Calculated properties

## As11Sb50Se39 glass
DFT-r2SCAN results
remark: a learned potential made the glass
static dielectric constant: 40.5

## Ge7Sb31Se12S50 glass
r2SCAN+rVV10 results
remark: a learned potential made the glass
density: 3.986 g/cm³
Young's modulus: 18.1 GPa
mean coordination: 2.52
mean bond length: 2.455 Å
formation energy: -0.222 eV/atom